Calculated properties

When Au on Ge's site in zinc-blende GeSi in F-43m is calculated with DD-RSH-CAM, the d_min(Au–Si), q = -2 is 2.34 Å and the gold displacement from the lattice site in the -2 charge state is 0.05 Å.